Computed values

We ran DFT-HSE06 on SrLi₆Zn₄ [P-6m2] and found that its average volume per atom is 20.1 Å3/atom.

When LiGaSnSe₄ [Aem2] is calculated with DFT-HSE06, the average volume per atom is 26.8 Å3/atom.